DFT results

bare monoclinic ZrO2(-111), reaction Zr(SCH3)4* + 4 H* (on O) → Zr vacancy holding 4 H + Zr(SCH3)4(g) at a top Zr atom (originally bonded to 6 O), 1.33 nm² cell by r²SCAN+rVV10 (remark: not checked against measurements; a state may be metastable) → energy required for desorption of the etch product 5.02 eV
six-coordinate site of α-AlF₃(01-12), reaction Al(NMe2)2* + F* → Al vacancy + AlF(NMe2)2(g) at a top Al atom (originally bonded to 6 F), periodic surface cell, 1.92 nm² in area by RPBE//r²SCAN+rVV10 (remark: not checked against measurements; a state may be metastable) → energy required for desorption of the etch product 1.50 eV